Crystal	System	Theory	Remark	Net s spin on the atom (in its PAW sphere) [electrons]	Net p spin on the atom (in its PAW sphere) [electrons]	Net d spin on the atom (in its PAW sphere) [electrons]
low-density non-crystalline InGaZnO$_{4}$ (mass density 5.53 g/cm³)	In atom (neighbours O at 2.10, 2.11, 2.17 and 2.24 Å; nearest metal Ga at 2.99 Å; 1.77 Å from the defect) with the most spin in its sphere at an O vacancy (charge +1; the missing O was bonded to 3 In and 1 Ga; nearest metals In at 1.8 Å, Ga at 2.0 Å, In at 2.5 Å, In at 2.6 Å and Zn at 3.2 Å)	HSE06 on r²SCAN geometries	a learned potential made the glass; this form is never the stable one in HSE06	0.073	0.066	0.014